First-principles data

Task: estimate the DFT (r2SCAN) result for LaAlUO6 (No. 163).
Answer: mean Bader basin volume (La) 19.3 Å³, mean Bader basin volume (Al) 3.2 Å³, mean Bader basin volume (U) 14.3 Å³ and mean Bader basin volume (O) 14.8 Å³

Task: estimate the r2SCAN+rVV10 result for K8O3Br2 (No. 12).
Answer: electron density of states mass 0.47 m_e, effective density of conduction states at 300 K 8e+18 per cm³, distance to the next conduction band 1.49 eV, hole mass 17 m_e, hole density of states mass 17 m_e and effective density of valence states at 300 K 1.7e+21 per cm³

Q: What does r2SCAN+rVV10 give for Cu2WTe4 (No. 111)?
A: The gap slope with pressure is -67.4 meV/GPa, the computed gap slope with log volume is 1.55 eV, the computed least direct gap slope with log volume is 0.56 eV and the hydrostatic bulk modulus is 23.0 GPa.

Q: What does r2SCAN+rVV10 give for Rb2KNaCl4 (No. 74)?
A: The volume is 30.3 Å³ per atom.